{"formula": "5-layer stack of MoS2 in AbA CaC BcB AbA BaB stacking", "case": "sites lettered from the bottom, anions in capitals", "xc": "r2SCAN+rVV10", "remark": "not checked against measurements", "mean electrostatic potential at layer 2's atoms minus layer 1's (from the bottom) [mV]": 62.6, "electron transfer upward from layer 1 to layer 2 [×10¹² cm⁻²]": -1.79, "mean electrostatic potential at layer 3's atoms minus layer 2's (from the bottom) [mV]": 56.5, "electron transfer upward from layer 2 to layer 3 [×10¹² cm⁻²]": -1.77, "mean electrostatic potential at layer 4's atoms minus layer 3's (from the bottom) [mV]": 54.9, "electron transfer upward from layer 3 to layer 4 [×10¹² cm⁻²]": -1.76}
{"formula": "a shorted capacitor of wurtzite Al0.75Sc0.25N (0001) between C-ended TaC(111) electrodes", "case": "8 cation planes thick, ordered alloy with zigzag chains of the rarer cation, rock-salt TaC strained to fit the film, abrupt single-domain model", "xc": "LDA on r2SCAN+rVV10 geometries", "remark": "not checked against measurements", "out-of-plane electric field in the film (negative if it opposes the polarization) [MV/cm]": 3.8}
{"formula": "ZB gallium(III) arsenide", "case": "iodine substitutional on arsenic (I_As), charge +2, no free-carrier scattering, 1e20 defects/cm³", "xc": "HSE06 (partly with r2SCAN force constants) + T-matrix and Boltzmann transport", "remark": "the same calculation in r2SCAN missed its lab check on dopants that give free carriers", "mean phonon-defect scattering rate from the mass change alone (0.5 THz) [ns⁻¹]": 0.0059, "mean phonon-defect scattering rate from the mass change alone (1 THz) [ns⁻¹]": 0.12, "mean phonon-defect scattering rate from the mass change alone (1.5 THz) [ns⁻¹]": 1.1, "mean phonon-defect scattering rate from the mass change alone (2 THz) [ns⁻¹]": 9.5, "mean phonon-defect scattering rate from the mass change alone (3 THz) [ns⁻¹]": 6.4, "mean phonon-defect scattering rate from the mass change alone (4 THz) [ns⁻¹]": 3.0}
{"formula": "amorphous phase of Al₂SiO₅", "case": "reaction Si-O + NH3 → Si-NH2 + H-O of one molecule with one Si-O bond, at one 1.57 Å bond picked for a low transition state, with the attacked Si bonded to 4 O, and the leaving O to 1 Si and 1 Al at an angle of 147° to the bond, with the molecule beside it, before it reacts", "xc": "r2SCAN+rVV10", "remark": "a learned potential made the glass; other bonds change too", "distance from the attacked Si to the leaving O [Å]": 1.58, "distance from the attacked Si to the molecule's N [Å]": 2.95, "distance from the molecule's N to the transferred H [Å]": 1.03, "distance from the leaving O to the transferred H [Å]": 1.89}
{"formula": "MeCpH adsorbed on Sc/Si-terminated ScSi(010) (axes c < a < b)", "case": "MeCpH: 1-methylcyclopentadiene", "xc": "rev-vdW-DF2", "zero-point energy change on adsorption [eV]": -0.04, "net Bader charge on the adsorbate [e]": -1.07, "work function change on adsorption (one adsorbate per 1.16 nm²) [eV]": 0.15, "highest harmonic wavenumber of the adsorbate [cm-1]": 3124}
{"formula": "MoOCl₄* dissociation to MoCl₄* and O* on the Mo/N termination of β-Mo₂N(001)", "xc": "rev-vdW-DF2", "remark": "this method puts whole depositions too far uphill", "reaction energy (each species adsorbed separately) [eV]": -0.15}
{"formula": "random diamond-cubic Si0.917Sn0.083 alloy", "xc": "r2SCAN meta-GGA", "lattice constant a [Å]": 5.534, "mean Si-Si bond length [Å]": 2.369, "mean Si-Sn bond length [Å]": 2.549, "mean Sn-Sn bond length [Å]": 2.718}
{"formula": "the V adatom on Si-terminated C40 VSi2(10-11)", "case": "top atoms shifted to the lowest form found in the cut's own cell", "xc": "RPBE", "remark": "the same calculation in r2SCAN missed its lab check on pure metals' adatoms; its lowest form is V on Si's site plus Si adatom; a lower path may exist; uses lower magnetic states in which it wasn't relaxed; this form of the face wouldn't be stable in equilibrium", "saddle-point energy relative to the unreconstructed defect (across [010]) [eV]": 1.27}
{"formula": "monoclinic P21/c HfO₂ doped with 12.5% Ce on the cation sites", "case": "clamped to the polar phase's (111) plane at 0% biaxial strain, in its own lowest orientation, one quasi-random Hf28Ce4O64 cell", "xc": "r2SCAN+rVV10", "remark": "the monoclinic phase is strongly distorted", "density [g/cm³]": 9.584, "effective polar phonon frequency [cm-1]": 189}
{"formula": "ferroelectric lithium tantalate", "case": "zirconium substitutional on tantalum (Zr_Ta), in the growth that favours it most, with chemical potentials relative to the elements of -9.04 eV for Zr and -8.51 eV for Ta", "xc": "r2SCAN with HSE06 band edges", "remark": "not checked against measurements", "formation energy with Fermi level at valence band top (charge +3) [eV]": -0.71, "formation energy with Fermi level at valence band top (charge +2) [eV]": 0.32, "formation energy with Fermi level at valence band top (charge +1) [eV]": 1.47, "formation energy with Fermi level at valence band top (charge -1) [eV]": 3.15, "formation energy with Fermi level in mid gap [eV]": 0.43}
{"formula": "surface reaction Al(CH₃)₃Br(ads) + TiBr₃(ads) → Al(CH₃)₂Br(ads) + Ti(CH₃)Br₃(ads) on Al-terminated Al₃Ti(110)", "xc": "harmonic transition-state theory on optB88-vdW//rev-vdW-DF2", "remark": "the same calculation in rev-vdW-DF2 missed its lab check on barriers; an adsorbate has partly split; close to its periodic image, so may depend on the cell's size; the saddle is only one stage's, and another may be higher; DFT didn't follow the whole path", "log10 of the backward rate constant in s⁻¹ (300 °C, per site at unit coverages)": 7.7}
{"formula": "N vacancy close to the GaN(1-100)/SiO₂ interface", "case": "1.7 Å into the GaN from interface 1, total charge +2, reaction: H in the N vacancy → the vacancy + H on a nearby anion", "xc": "r2SCAN meta-GGA", "remark": "one path at one site in one model; may include a change elsewhere in the stack; not checked against measurements", "forward barrier [eV]": 1.70, "reverse barrier [eV]": 1.61, "reaction energy (final less initial state) [eV]": 0.09}
{"formula": "interstitial H at the Σ3 (111)[1-10] symmetric tilt grain boundary in RhAl with the CsCl structure", "case": "one solute atom per 0.61 nm²", "xc": "r2SCAN meta-GGA", "remark": "not checked against measurements; the fracture surfaces are metastable", "Rice-Wang change in the work of separation per solute atom (negative if embrittling) (solute at its most stable site on either fracture surface) [eV]": -1.27, "change in the work of separation per area (solute at its most stable site on either fracture surface) [J/m²]": -0.33, "free-surface segregation energy from an interstitial site in bulk RhAl (negative if bound) (solute at its most stable site on either fracture surface) [eV]": -2.21}
{"formula": "Sb–Hf pair (neutral atoms, isolated)", "case": "lowest electronic state found, relative to the separate atoms", "xc": "scalar-relativistic ωB97M-V", "remark": "not checked against measurements", "interaction energy (0.4 Å apart) [eV]": 8101.0, "interaction energy (0.45 Å apart) [eV]": 5572.7, "interaction energy (0.5 Å apart) [eV]": 3950.9, "interaction energy (0.6 Å apart) [eV]": 2143.4, "interaction energy (0.7 Å apart) [eV]": 1226.4, "interaction energy (0.8 Å apart) [eV]": 722.4}
{"formula": "O-site N in amorphous In-Ga mixed oxide ([In]:[Ga] = 1:2)", "case": "at an O site originally bonded to Ga at 1.82 Å, In at 2.10 Å, In at 2.21 Å", "xc": "r2SCAN meta-GGA", "remark": "a learned potential made the glass; not checked against measurements, and a related check on crystals missed; a single hole may be bound too weakly; one site in one model", "transition level below conduction band (+1/0) [eV]": 1.48, "transition level below conduction band (0/-1) [eV]": 0.58, "transition level above valence band (+1/0) [eV]": 0.26, "transition level above valence band (0/-1) [eV]": 1.17}
{"formula": "gas-phase reaction ZrCl3(NHEt) → ZrHCl3 + HN=CHMe", "xc": "ωB97M-V//PBE0-D3(BJ)", "remark": "not checked against measurements", "reaction enthalpy at 298 K [kJ/mol]": 218.4, "Gibbs energy of reaction at 298 K and 1 bar [kJ/mol]": 172, "Gibbs energy of reaction at 500 K and 1 bar [kJ/mol]": 137, "Gibbs energy of reaction at 700 K and 1 bar [kJ/mol]": 103}
{"formula": "non-crystalline In–Ga–Zn oxide with [In]:[Ga]:[Zn] = 1:1:2", "case": "Ga atom (bonded to 4 O; 3.58 Å from the defect) at an O vacancy (charge 0; the missing O was bonded to 1 In and 3 Zn; nearest metals In at 1.6 Å, Zn at 1.8 Å, Zn at 2.3 Å, Zn at 2.4 Å and Ga at 3.6 Å)", "xc": "HSE06 on r2SCAN geometries", "remark": "such values missed their lab check; a learned potential made the glass", "quadrupole coupling C_Q of ⁷¹Ga [MHz]": -18.5}
{"formula": "atomic P adsorbed on Si-terminated IrSi(011) (axes b < a < c)", "xc": "rev-vdW-DF2", "shortest bond from adsorbate P to surface Si [Å]": 2.25, "shortest bond from adsorbate P to surface Ir [Å]": 2.49}
{"formula": "gas-phase dissociation ScMe2 → ScMe + CH3", "xc": "CCSD(T)//ωB97X-D3(BJ)", "remark": "not checked against measurements", "bond dissociation energy at 0 K [eV]": 2.50}
{"formula": "amorphous TiO₂ (4.1 OH/nm²) after the reaction O-H* + Ru(PhEt)(Et-chd) → O-Ru(PhEt)(Et-chd·H)*", "case": "reaction Ru(PhEt)(Et-chd·H)* + H2 → RuH(PhEt)(Et-chd·H)* + H* (with that H on an atom that held the fragment), 1.46 nm² cell", "xc": "rev-vdW-DF2//r2SCAN+rVV10", "remark": "not checked against measurements; a product has no bond to the surface, and might desorb; one patch of a glass that a learned potential made; other bonds change too; the precursor's own reaction is doubtful", "reaction energy (from the separated reactants to the adsorbed products) [eV]": -0.16}
{"formula": "reaction BiBr(g) + e⁻ → Bi⁺(g) + Br⁻(g) + e⁻", "xc": "B2GP-PLYP-D3(BJ)//ωB97X-D3(BJ)", "remark": "not checked against measurements; an atom's spin-orbit lowering may be too small", "thermochemical threshold energy at 0 K [eV]": 6.65}
{"formula": "bare TiN(100)", "case": "surface Ti atom (bonded to 5 N and H; 0.1 Å below the adsorbate-free surface's top heavy atom) beside intact adsorbed SiHMe3, coverage 0.86 per nm²", "xc": "RPBE ΔSCF on r2SCAN+rVV10 geometries", "remark": "its lab check passed, but had no case like this; its calibration, in a metal, may not carry over", "core-level Ti 2p3/2 binding energy (from the Fermi level, calibrated to one measured line) [eV]": 454.78}
{"formula": "homonuclear pair of neutral niobium atoms in isolation", "case": "lowest electronic state found, the interaction energy over the bare nuclei's repulsion", "xc": "scalar-relativistic r2SCAN", "remark": "not checked against measurements", "screening function (0.3 Å apart)": 0.126, "screening function (0.35 Å apart)": 0.0993, "screening function (0.4 Å apart)": 0.0809, "screening function (0.45 Å apart)": 0.0641, "screening function (0.5 Å apart)": 0.0510, "screening function (0.6 Å apart)": 0.0340}
{"formula": "bare W(110) surface", "case": "HfCl4 adsorbed on a full inhibitor layer of N,N-dimethylaniline (bound by PhNMe2 → C8H10N* + ½ H2; 2.0 per nm²), less one molecule per cell,, 1.48 nm² cell", "xc": "transition-state theory on rev-vdW-DF2//r2SCAN+rVV10", "remark": "not checked against measurements; with estimated vibrations", "Arrhenius activation energy of molecular desorption (250 °C) [eV]": 3.10, "log10 of the rate constant of molecular desorption in s⁻¹ (150 °C)": -18.6, "log10 of the rate constant of molecular desorption in s⁻¹ (250 °C)": -11.5, "log10 of the rate constant of molecular desorption in s⁻¹ (350 °C)": -6.7}
{"formula": "amorphous InGaO_x (In/Ga = 3/1)", "case": "O atom (bonded to 2 In and 2 Ga; 3.09 Å from the defect) at an O vacancy holding one H (charge +1; as H on metal; the missing O was bonded to 3 In and 1 Ga; nearest metals Ga at 1.7 Å, In at 2.2 Å, In at 2.5 Å, Ga at 3.3 Å and In at 3.4 Å)", "xc": "LAK on r2SCAN geometries", "remark": "such values missed their lab check; a learned potential made the glass; the sign means little, as η is near 1", "quadrupole coupling C_Q of ¹⁷O [MHz]": -2.78}
{"formula": "Sn-substituted Pca2₁ Hf₀.₅Zr₀.₅O₂, 6.25% of cation sites", "case": "(001) film at -2% biaxial strain, one quasi-random Hf15Zr15Sn2O64 cell, single domain, axis 1 the long one and 3 along the polarization as counted from fluorite", "xc": "r2SCAN+rVV10", "remark": "not checked against measurements", "piezoelectric constant d33,f of a clamped film (along its normal) [pm/V]": -2.43}
{"formula": "orthorhombic La₃Pd₄Zn₄ intermetallic", "sg": "Immm, #71", "case": "r2SCAN structure, axes a < b < c", "xc": "r2SCAN meta-GGA", "product ρλ of resistivity and mean free path (constant mean free path, along a) [×10⁻¹⁶ Ω m²]": 12.9, "product ρλ of resistivity and mean free path (constant mean free path, along b) [×10⁻¹⁶ Ω m²]": 19.0, "product ρλ of resistivity and mean free path (constant mean free path, along c) [×10⁻¹⁶ Ω m²]": 25.6, "product ρλ of resistivity and mean free path (constant mean free path, from the conductivity's mean over directions) [×10⁻¹⁶ Ω m²]": 17.7}
{"formula": "an O vacancy in amorphous In-Zn oxide (In:Zn = 1:2)", "case": "156-atom sample no. 6", "xc": "DD-PBE0 + transition-state theory with r2SCAN prefactors", "remark": "a learned potential made the glass; not checked against measurements; the highest saddle's energy is only estimated", "activation energy of the defect's diffusivity (charge +2, 100 to 400 °C) [eV]": 1.25, "log10 of the diffusivity's Arrhenius prefactor in cm²/s (charge +2, 100 to 400 °C)": -0.8}
{"formula": "Ru adatom defect in free-standing monolayer MoSe₂ (2H phase)", "xc": "r2SCAN+rVV10 + SOC", "remark": "the same atoms are lower as another defect; such values missed their lab check", "transition level above valence band (+1/0) [eV]": 0.30, "transition level below conduction band (+1/0) [eV]": 1.17, "transition level relative to the vacuum level (+1/0) [eV]": -5.18, "transition level above valence band (0/-1) [eV]": 1.36, "transition level below conduction band (0/-1) [eV]": 0.11, "transition level relative to the vacuum level (0/-1) [eV]": -4.12}
{"formula": "amorphous In-Ga-Zn oxide (In:Ga:Zn = 1:3:2)", "case": "O atom (bonded to 3 Ga; 2.84 Å from the defect) at an O vacancy holding one H (charge +1; as H on metal; the missing O was bonded to 1 Ga and 3 Zn; nearest metals Ga at 1.7 Å, Zn at 2.1 Å, Zn at 2.1 Å, Zn at 2.3 Å and Ga at 3.0 Å)", "xc": "r2SCAN meta-GGA", "remark": "not checked against measurements; a learned potential made the glass; without the cell's charged background, about 0.2 eV higher per unit of positive charge; with the core hole its sign may differ", "initial-state O 1s binding-energy shift (relative to its element's mean in the defect-free film) [eV]": 0.62, "initial-state O 1s binding-energy shift (relative to the same atom without the defect) [eV]": 0.08}
{"formula": "gas-phase reaction MgCl(NEt2) → MgCl + NEt2", "xc": "a collision-limit estimate on CCSD(T)//PBE0-D3(BJ)", "remark": "not checked against measurements", "log10 of an upper bound on the high-pressure rate constant in s⁻¹ (200 °C)": -14.8, "log10 of an upper bound on the high-pressure rate constant in s⁻¹ (300 °C)": -9.1, "log10 of an upper bound on the high-pressure rate constant in s⁻¹ (400 °C)": -5.0}
{"formula": "the aqueous cleavage of the Si-N bond of Si(OH)2F-NHSiH3 (a cluster model of silicon nitride) by HF", "case": "3 further explicit waters, etchant at 1 mol/L, associative path", "xc": "r2SCAN-D4/SMD//B3LYP-D4", "remark": "this method missed its lab check; the change with temperature is unreliable; ωB97M-V's Si-N barriers are far below those from measured etch rates", "log10 of the Eyring rate per bond in s⁻¹ (80 °C, 1 mol/L of etchant)": 6.4}